Computed values

Formula & Case & Functional & Remark & Result \\
\hline
gas-phase reaction AlH2(N(CH3)2) → AlH(N(CH3)2) + H & - & r²SCAN-D4//PBE0-D3(BJ) & not checked against measurements & ΔH_rxn at 298 K 341.4 kJ mol⁻¹ \\
gas-phase reaction Al(C2H5)2Br → Al(C2H5)Br + C2H5 & - & optB88-vdW//PBE0-D3(BJ) & not checked against measurements & ΔH_rxn at 298 K 293.8 kJ mol⁻¹ \\
the gas-phase reaction HfCl4 + Si(OCH3)(OSiH3)3 → Hf(OSi(OSiH3)3)Cl3 + CH3Cl & second reactant: a molecular model of a methoxy group; surface modeled: silica & r²SCAN-D4//ωB97X-D3(BJ) & not checked against measurements & heat of reaction ΔH at 298 K -31.7 kJ mol⁻¹ \\
the gas-phase protolysis CuI + CH3OH → Cu(CH3O) + HI & - & r²SCAN-D4//ωB97X-D3(BJ) & the same calculation in ωB97M-V missed its lab check on transition metals' reaction enthalpies & heat of reaction ΔH at 298 K 156.7 kJ mol⁻¹ \\